First-principles data

With r²SCAN+rVV10, we obtain for La5Sn2P2 (No. 64) a mean Bader charge (La) of 1.35 e, a mean Bader charge (Sn) of -1.54 e and a mean Bader charge (P) of -1.83 e.
Calculations on Nb3Ru3Pd2 (Pmmm) with r2SCAN meta-GGA yield a mean Bader charge (Nb) of 1.16 e, a mean Bader charge (Ru) of -0.58 e and a mean Bader charge (Pd) of -0.87 e.
With r2SCAN meta-GGA, we obtain for RhPd2Pt6 (C2/m) a mean Bader charge (Rh) of 0.27 e, a mean Bader charge (Pd) of 0.12 e and a mean Bader charge (Pt) of -0.08 e.
With r2SCAN meta-GGA, we obtain for Nb2MoB2 (P4/mbm) a mean Bader charge (Nb) of 1.23 e, a mean Bader charge (Mo) of 0.02 e and a mean Bader charge (B) of -1.24 e.
With r²SCAN+U+rVV10, we obtain for CsInVBr6 (No. 149) a mean Bader charge (Cs) of 0.88 e, a mean Bader charge (In) of 1.53 e, a mean Bader charge (V) of 1.37 e and a mean Bader charge (Br) of -0.63 e.
With r2SCAN meta-GGA, we obtain for Ca8ZnSn2 (No. 12) a mean Bader charge (Ca) of 1.14 e, a mean Bader charge (Zn) of -3.45 e and a mean Bader charge (Sn) of -2.82 e.
Calculations on C10H9N3O4 (No. 2) with r²SCAN+rVV10 yield a mean Bader charge (C) of 0.39 e, a mean Bader charge (H) of 0.23 e, a mean Bader charge (O) of -0.89 e and a mean Bader charge (N) of -0.79 e.
With r²SCAN+rVV10, we obtain for In2Se3 (indium(III) selenide) (No. 167) a mean Bader charge (In) of 1.25 e and a mean Bader charge (Se) of -0.83 e.
With r2SCAN meta-GGA, we obtain for Y2Ru2Ge2C (No. 12) a mean Bader charge (Y) of 1.73 e, a mean Bader charge (Ru) of -0.49 e, a mean Bader charge (Ge) of -0.64 e and a mean Bader charge (C) of -1.22 e.
Calculations on Ta3NbMn4 (Pmmm) with r2SCAN meta-GGA yield a mean Bader charge (Ta) of 0.72 e, a mean Bader charge (Nb) of 0.79 e and a mean Bader charge (Mn) of -0.74 e.
With r2SCAN meta-GGA, we obtain for YbCrPoO6 (No. 163) a mean Bader charge (Yb) of 2.22 e, a mean Bader charge (Cr) of 1.97 e, a mean Bader charge (Po) of 2.85 e and a mean Bader charge (O) of -1.17 e.
Calculations on LaBN2 (P-1) with r2SCAN meta-GGA yield a mean Bader charge (La) of 1.97 e, a mean Bader charge (B) of 2.21 e and a mean Bader charge (N) of -2.09 e.